DFT results

C dangling bond (backed by three C, a C on a Si site of the top layer) with added NH2 near the interface of SiO2 on the polar faces of 4H-SiC (model 4), 1.1 Å into the 4H-SiC from interface 1, the Si face, (0001), of 4H-SiC against SiO2
functional: HISS
remark: one site in one model; one charge is only metastable; a lower structure may be missing; the defect moves or rebonds away from this site; a broken-symmetry spin state; its depth differs with its charge; the same calculation in HSE06 missed its lab check
thermodynamic transition level ε(+2/+1) relative to the 4H-SiC valence band maximum: -0.64 eV